zinc-blende gallium arsenide in F4̄3m, Te substituting for As, q = +1, defect density 1×10²⁰ cm⁻³, without phonon-carrier scattering by HSE06 (partly with r2SCAN force constants) + T-matrix and Boltzmann transport (remark: the same calculation in r2SCAN missed its lab check on dopants that give free carriers; the defect's scattering is probably a little low) => κ_lat at 300 K with boundary scattering (L = 20 nm) 6.38 W m⁻¹ K⁻¹, κ_lat at 300 K with boundary scattering (L = 100 nm) 13.5 W m⁻¹ K⁻¹, κ_lat at 300 K with boundary scattering (L = 1000 nm) 24.3 W m⁻¹ K⁻¹
4H-SiC in P63mc, interstitial Fe, 4H polytype, charge +2, no free-carrier scattering, 1e20 defects/cm³ by r2SCAN + T-matrix and Boltzmann transport (remark: this method missed its lab check on dopants that give free carriers; the defect's scattering is probably a little low) => κ_lat perpendicular to c at 300 K 227 W m⁻¹ K⁻¹, κ_ph(300 K) along c 198 W m⁻¹ K⁻¹
sapphire (alumina), Cr substituting for Al, charge q = 0, 2S = 3, direction-averaged by r2SCAN + T-matrix and Boltzmann transport (remark: this method missed its lab check; leaves out scattering by the defect's spin or reorientation) => κ_L at 300 K with 1 × 10¹⁷ defects/cm³ 39.5 W m⁻¹ K⁻¹, phonon thermal conductivity at 300 K and a defect density of 1 × 10¹⁸ cm⁻³ 39.5 W m⁻¹ K⁻¹, lattice thermal conductivity κ_l (300 K, 1e19 defects/cm³) 39.3 W m⁻¹ K⁻¹, lattice thermal conductivity at 300 K for a defect concentration of 1 × 10²⁰ cm⁻³ 37.2 W m⁻¹ K⁻¹, κ_lat(300 K) at a defect concentration of 1×10²¹ cm⁻³ 27.7 W m⁻¹ K⁻¹
zinc-blende indium arsenide in F4̄3m, Ca substituting for In, q = -1, defect density 1×10²⁰ cm⁻³, without phonon-carrier scattering by HSE06 (partly with r2SCAN force constants) + T-matrix and Boltzmann transport (remark: the same calculation in r2SCAN missed its lab check on dopants that give free carriers; the defect's scattering is probably a little low) => κ_lat at 300 K with boundary scattering (L = 20 nm) 2.74 W m⁻¹ K⁻¹, κ_lat at 300 K with boundary scattering (L = 100 nm) 5.08 W m⁻¹ K⁻¹, κ_lat at 300 K with boundary scattering (L = 1000 nm) 8.47 W m⁻¹ K⁻¹
monoclinic HfO2 in P21/c, H on O's site, threefold O site, charge +1, no free-carrier scattering, 1e20 defects/cm³, averaged over directions by HSE06 (partly with r2SCAN force constants) + T-matrix and Boltzmann transport (remark: the same calculation in r2SCAN missed its lab check on dopants that give free carriers; the defect's scattering is probably a little low; the host's anharmonic force constants fit less well than usual) => κ_lat at 300 K with boundary scattering (L = 20 nm) 5.08 W m⁻¹ K⁻¹, κ_lat at 300 K with boundary scattering (L = 100 nm) 7.80 W m⁻¹ K⁻¹, κ_lat at 300 K with boundary scattering (L = 1000 nm) 10.8 W m⁻¹ K⁻¹
wurtzite zinc oxide in P6₃mc, Cu at an interstitial site, charge state +1, free-carrier scattering neglected, directionally averaged by HSE06 (partly with r2SCAN force constants) + T-matrix and Boltzmann transport (remark: the same calculation in r2SCAN missed its lab check on dopants that give free carriers; the defect's scattering is probably a little low) => κ_L at 300 K with 1 × 10¹⁷ defects/cm³ 54.1 W m⁻¹ K⁻¹, phonon thermal conductivity at 300 K and a defect density of 1 × 10¹⁸ cm⁻³ 53.5 W m⁻¹ K⁻¹, lattice thermal conductivity κ_l (300 K, 1e19 defects/cm³) 49.0 W m⁻¹ K⁻¹, lattice thermal conductivity at 300 K for a defect concentration of 1 × 10²⁰ cm⁻³ 32.9 W m⁻¹ K⁻¹, κ_lat(300 K) at a defect concentration of 1×10²¹ cm⁻³ 14.1 W m⁻¹ K⁻¹
indium gallium zinc oxide (ZnInGaO₄) in R3m, P substituting for Zn, modeled as ordered, 1 x 10^20 defects per cm^3 of charge +3, ignoring phonon scattering by free carriers, mean over all directions by PBEsol (partly with r2SCAN force constants) + T-matrix and Boltzmann transport (remark: the same calculation in r2SCAN missed its lab check on dopants that give free carriers; the defect's scattering is probably a little low; the real, disordered material conducts heat much less well) => κ_lat at 300 K with the defect modeled as a pure force-constant perturbation 16.1 W m⁻¹ K⁻¹
wurtzite aluminum nitride in P6₃mc, Ni substituting for Al, neutral charge state, spin moment 3 μ_B, defect density 1×10²⁰ cm⁻³, orientationally averaged by HSE06 (partly with r2SCAN force constants) + T-matrix and Boltzmann transport (remark: the same calculation in r2SCAN missed its lab check; leaves out scattering by the defect's spin or reorientation) => κ_lat at 300 K with boundary scattering (L = 20 nm) 30.0 W m⁻¹ K⁻¹, κ_lat at 300 K with boundary scattering (L = 100 nm) 64.3 W m⁻¹ K⁻¹, κ_lat at 300 K with boundary scattering (L = 1000 nm) 114 W m⁻¹ K⁻¹